First-principles data

Q: What does r²SCAN+U give for Cr4OF11 [C2]?
A: The magnetisation μ0M is 0.70 T.

Task: estimate the r2SCAN result for Ti2NbPt3 [Imma].
Answer: magnetisation μ0M 0.13 T and degree of spin polarisation at the Fermi energy 7 %

Task: estimate the r2SCAN result for ZrNi2Ga2 [P4/nmm].
Answer: magnetisation μ0M 0.027 T and degree of spin polarisation at the Fermi energy 16 %

Q: What does r2SCAN give for Nb6VIn [Pm-3, No. 200]?
A: The magnetisation μ0M is 0.091 T and the degree of spin polarisation at the Fermi energy is -38 %.

Q: What does r²SCAN+U give for Rb2NaMnO4 [P21/m, No. 11]?
A: The magnetisation μ0M is 0.17 T.

Q: What does r²SCAN+U give for KPuSn2F8 [P-1, No. 2]?
A: The magnetisation μ0M is 0.27 T.

Task: estimate the r²SCAN+U+rVV10 result for (NH4)2Mn3(P2O7)2·2H2O [P21/c, No. 14].
Answer: magnetisation μ0M 0.16 T

Q: What does r²SCAN+rVV10 give for CdInPuCl6 [P-31c, No. 163]?
A: The magnetisation μ0M is 0.21 T.

Q: What does r²SCAN+U give for Ba3Cr(BO3)3 [R-3, No. 148]?
A: The magnetisation μ0M is 0.17 T.

Task: estimate the r²SCAN+U result for KBaMnO4 [Pnma].
Answer: magnetisation μ0M 0.20 T

Task: estimate the r²SCAN+U result for CuMn2F9 [C2/m, No. 12].
Answer: magnetisation μ0M 0.42 T

Task: estimate the r2SCAN result for Y3Al [Pm-3m, No. 221].
Answer: magnetisation μ0M 0.15 T and degree of spin polarisation at the Fermi energy 35 %

Q: What does r2SCAN give for YCo2Al3 [Imma, No. 74]?
A: The magnetisation μ0M is 0.33 T and the degree of spin polarisation at the Fermi energy is -27 %.

Q: What does r2SCAN give for Ti2VCu [P4/mmm, No. 123]?
A: The magnetisation μ0M is 0.18 T and the degree of spin polarisation at the Fermi energy is -20 %.

Q: What does r2SCAN give for NbNi5Pt2 [Pbam, No. 55]?
A: The magnetisation μ0M is 0.23 T and the degree of spin polarisation at the Fermi energy is -44 %.

Q: What does r2SCAN give for Mn4Co3Pt [Pmmm, No. 47]?
A: The magnetisation μ0M is 2.00 T and the degree of spin polarisation at the Fermi energy is 84 %.

Q: What does r²SCAN+rVV10 give for C20H14CuN10O14S4 [P-1]?
A: The magnetisation μ0M is 0.016 T.

Task: estimate the r²SCAN+U result for CoPuO4(OH)2 [P-1].
Answer: magnetisation μ0M 0.56 T

Task: estimate the r²SCAN+U result for Ba7Mn8V2O10F23 [Cmmm, No. 65].
Answer: magnetisation μ0M 0.27 T and degree of spin polarisation at the Fermi energy 100 %

Task: estimate the r2SCAN result for Ru2WGa [Fm-3m, No. 225].
Answer: magnetisation μ0M 0.13 T and degree of spin polarisation at the Fermi energy 75 %

Q: What does r2SCAN give for Co5Se8 [F-43m]?
A: The magnetisation μ0M is 0.062 T and the degree of spin polarisation at the Fermi energy is 31 %.

Task: estimate the r2SCAN result for Cu3CrSe4 [P-43m, No. 215].
Answer: magnetisation μ0M 0.067 T and degree of spin polarisation at the Fermi energy 97 %

Q: What does r²SCAN+U+rVV10 give for Cs3AgMn2Br9 [P-3m1, No. 164]?
A: The magnetisation μ0M is 0.23 T and the degree of spin polarisation at the Fermi energy is 100 %.

Task: estimate the r²SCAN+U+rVV10 result for KBiCuCl6 [C2, No. 5].
Answer: magnetisation μ0M 0.045 T